First-principles data

At the PBEsol+DMFT level, Fe$_2$Co$_5$Si [Pbam, No. 55] shows a max. long-lived d moment (PM state) of 2.372 μ_B and a largest equal-time local magnetic moment of any d shell of 2.651 μ_B.
According to r²SCAN, neutral nickel on the germanium site (NiGe) (9-fold site) in Sc$_3$Ni$_4$Ge$_4$ [Immm, No. 71] (33-atom cell, μ$_i$ = μ$_i$(pure element)) has an energy of formation of 1.72 eV.
At the LDA level, CdSiAs2 [P-4m2] shows an electronic density of states near the Fermi level (within about 0.4 eV) of 0.192 states/eV per atom.
At the HSE level, a substitutional iridium impurity at the indium site (IrIn) in rock-salt InP [Fm$\bar{3}$m, No. 225] (x_Ir = 25%) shows an electronic density of states near the Fermi level (within about 0.4 eV) of 0.254 states/eV per atom.